Simulation summary

- a-InGaZnO$_{4}$ at a low density of 5.24 g/cm³, O atom (bonded to 2 In and 2 Ga; 2.88 Å from the defect) at an O vacancy (charge 0; the missing O was bonded to 2 In and 2 Zn; nearest metals In at 1.5 Å, Zn at 2.3 Å, In at 2.3 Å, Zn at 3.3 Å and Ga at 3.4 Å): r²SCAN (remark: not checked against measurements; a learned potential made the glass; with the core hole its sign may differ) ΔE$_{B}$(O 1s, initial state) with respect to the pristine-film O average 0.49 eV, initial-state O 1s core-level binding energy shift relative to the same atom in the defect-free structure -0.07 eV